Calculated properties

Q: What does SevenNet-0 (machine-learned potential) give for AgCd2Mg4Rh (R-3m, No. 166)?
A: The shear modulus (Hill average) is 8.04 GPa, the Young's modulus (Hill average) is 23.13 GPa, the elastic constant C11 is 88.27 GPa, the elastic constant C12 is 53.45 GPa, the elastic constant C13 is 46.50 GPa and the elastic constant C33 is 91.49 GPa.